Simulation summary

gaseous IrCp(CO)(PMe3), name: carbonyl(cyclopentadienyl)(trimethylphosphine)iridium by PBE0-D3(BJ)//ωB97X-D3(BJ) (remark: not checked against measurements; the ion is at best metastable; a dipole-bound anion wouldn't show in this basis) → AEA -0.41 eV
single CH4 molecule on a suspended graphene membrane with a nanopore left by one missing six-membered ring and 6 nitrogen atoms replacing the rim carbons, at the transition state for permeation by r²SCAN+rVV10 (remark: the molecule can also react with the sheet) → 7th largest harmonic eigenfrequency of the guest with the host lattice fixed 1319 cm-1, 8th largest harmonic eigenfrequency of the guest with the host lattice fixed 1300 cm-1, 9th largest harmonic eigenfrequency of the guest with the host lattice fixed 1289 cm-1, 10th largest harmonic eigenfrequency of the guest with the host lattice fixed 421 cm-1, 11th largest harmonic eigenfrequency of the guest with the host lattice fixed 402 cm-1, 12th largest harmonic eigenfrequency of the guest with the host lattice fixed 216 cm-1
the gas-phase reaction BiMe2(NH2) → BiMe2 + NH2 by r²SCAN-D4//PBE0-D3(BJ) (remark: not checked against measurements) → ΔH_diss(298 K) of the bond 220.7 kJ mol⁻¹
low-density non-crystalline InGaZnO4 (mass density 5.24 g/cm³), O atom (neighbours Ga at 1.87 Å (which has 4 O), Zn at 2.02 Å (3 O), In at 2.06 Å (4 O); 2.64 Å from the defect) at an O vacancy holding one H (charge +1; as H on metal; the missing O was bonded to 2 Ga and 1 Zn; nearest metals Ga at 1.7 Å, Zn at 1.8 Å, Ga at 2.8 Å, Zn at 3.4 Å and Ga at 3.7 Å) by r²SCAN (remark: such values missed their lab check; a learned potential made the glass; the structure isn't a minimum in HSE06; includes a lasting rearrangement of the glass) → ¹⁷O quadrupolar coupling constant C_Q 6.66 MHz, EFG tensor asymmetry 0.40
interstitial O in amorphous In-Ga-Zn oxide (In:Ga:Zn = 2:1:3), at a site where it rests at charge 0 as a peroxide ion, with O bonded to In at 2.09 Å, In at 2.19 Å, and O bonded to In at 2.20 Å, Zn at 2.24 Å, Fermi level at the conduction band minimum, against ½O2 by HISS (remark: a learned potential made the glass; not checked against measurements, and a related check on crystals missed; one site in one model) → formation energy of the defect in the 0 charge state 0.84 eV, formation energy of the defect in the -2 charge state -1.76 eV
layer of surface-bound CO on (021)-oriented ZrSi2 with silicon termination (unit cell with c < a < b), 0.92 nm² surface supercell by harmonic free energies on r²SCAN+rVV10//rev-vdW-DF2 (remark: not checked against measurements; rough, and ignores reactions) → equilibrium surface coverage at 200 °C under 10 Pa of CO 0.0 per nm², equilibrium surface coverage at 300 °C under 10 Pa of CO 0.0 per nm², equilibrium surface coverage at 400 °C under 10 Pa of CO 0.0 per nm²
an O vacancy near the interface of amorphous Hf0.5Zr0.5O2 on amorphous SiO2, 2.7 Å into the amorphous Hf0.5Zr0.5O2 from interface 1, at a site bonded to 2 Hf + 1 Zr by HSE (remark: one site in one model; a metastable level; the glass itself may hold the carrier; includes a wider rearrangement of the stack; not converged with the cell's size; a lower structure may be missing; this method missed its lab check) → defect level (+2/+1) above EV of a-Hf0.5Zr0.5O2 4.73 eV, (+2/+1) charge transition level below the CBM of amorphous Hf0.5Zr0.5O2 0.58 eV, defect level (+2/+1) above EV of a-SiO2 5.47 eV, (+2/+1) charge transition level below the CBM of amorphous SiO2 2.01 eV
β-Si3N4(0001) with 6.0 OH and 6.0 NH per nm², reaction O-H* + Mo(NtBu)2(NMe2)2 → O-Mo(NtBu)(NHtBu)(NMe2)2* (Mo(NtBu)2(NMe2)2 = bis(tert-butylimido)bis(dimethylamido)molybdenum), 1.50 nm² cell by r²SCAN+rVV10 (remark: the slab has a lower form) → q_Bader of the reacting O atom at the transition state -1.55 e, q_Bader of the reacting H atom at the transition state 0.55 e, q_Bader of the reacting Mo atom at the transition state 2.28 e, q_Bader of the reacting N atom at the transition state -1.19 e
dinickel phosphide (P-62m), r2SCAN lattice parameters and atomic positions by PBEsol + Boltzmann transport with a constant mean free path (remark: the same calculation in r2SCAN missed its lab check) → nH(295 K) from the magnitude of the mean Hall coefficient 4.14 ×10²² cm⁻³, ratio of Hall mobility to mean free path (in nm) at 295 K 1.32 cm² V⁻¹ s⁻¹
aqueous Si(OH)2F-OSi(OH)3 + H3PO4 reaction (Si–O cleavage, SiO2 cluster model), associative alternative to the lowest reaction path identified, at 1 M etchant with 3 more explicit waters by r²SCAN-D4/SMD//B3LYP-D4 (remark: this method missed its lab check) → ΔG‡ at 25 °C (maximum rise in G from the reactants or any prior minimum) 49.1 kJ mol⁻¹
reaction AlH2(CH3)* → AlH2* + CH3* on Al-terminated γ-TiAl(110) by rev-vdW-DF2 (remark: this method missed its lab check) → ETS − EIS, with the adsorbed reactant as initial state 0.95 eV, transition-state energy referenced to the vapour-phase reactant -1.08 eV
an O vacancy near the interface of amorphous Al2O3 on bixbyite In2O3(001), 2.4 Å into the bixbyite In2O3 from interface 1, at a site bonded to 4 In by r²SCAN (remark: one site in one model; the same calculation in HSE06 missed its lab check) → Hubbard U of the defect level, U_eff, with q = +1 as the middle charge state -0.19 eV
clean C54-TiSi2(001), reaction RuO4 → Ru* + O* + O* + O* + O* (in which further bonds part too), 1.57 nm² surface unit cell by r²SCAN+rVV10 (remark: other bonds change too; the slab has a lower form) → dTS(Ru–O) of the bond cleaved in the reaction 2.40 Å, TS imaginary frequency (lower bound) 202 cm-1, zero-point energy difference between the transition state and the separated reactants 0.07 eV
non-crystalline In-Ga oxide of metal composition In:Ga = 1:2, O atom (bonded to 4 In; 3.63 Å from the defect) at interstitial H (charge -1; as H on metal; nearest metals Ga at 1.5 Å, Ga at 2.1 Å, In at 2.8 Å, Ga at 2.8 Å and In at 2.9 Å) by r²SCAN (remark: such values missed their lab check; a learned potential made the glass; usually not the lowest form at this charge) → ¹⁷O quadrupolar coupling constant C_Q 2.62 MHz, EFG tensor asymmetry 0.41
second transition state in the aqueous cleavage of the Si-N bond of SiCl(OH)2-NHSiH3 (a cluster model of nitride with leftover Cl) by water (helped by H3PO4), 3 further explicit waters, etchant at 1 mol/L, associative path; at this point: 2 H transfers by B3LYP-D4/C-PCM → distance between the central Si and the leaving N 1.787 Å, magnitude of the imaginary wavenumber 923 cm-1
B32 sodium thallide, r2SCAN lattice parameters and atomic positions by LAK (remark: the lattice has imaginary phonons at 295 K in one or more functionals) → G/A (ballistic) across (001) 0.292 ×10¹⁵ S/m², G/A (ballistic) across (110) 0.283 ×10¹⁵ S/m², G/A (ballistic) across (111) 0.287 ×10¹⁵ S/m²